Calculated properties

[r2SCAN+rVV10] a-Al2O3–La2O3–HfO2 (70.1 mol% Al2O3, 16.8 mol% La2O3, 13.1 mol% HfO2) (remark: a learned potential made the glass): κ_min (Cahill-Pohl, 300 K) = 1.1 W/(m K), high-temperature amorphous limit of thermal conductivity (Cahill–Pohl) = 1.4 W/(m K), vL = 6.12 km s⁻¹, transverse sound velocity = 3.34 km s⁻¹
[r2SCAN+rVV10] amorphous Zr55Si37La8 oxynitride with 21% N (remark: a learned potential made the glass): specific heat capacity in the harmonic approximation at 100 K = 0.182 kJ/(kg K), specific heat capacity in the harmonic approximation at 150 K = 0.286 kJ/(kg K), specific heat capacity in the harmonic approximation at 200 K = 0.369 kJ/(kg K), specific heat capacity in the harmonic approximation at 250 K = 0.434 kJ/(kg K), specific heat capacity in the harmonic approximation at 300 K = 0.484 kJ/(kg K), specific heat capacity in the harmonic approximation at 400 K = 0.553 kJ/(kg K)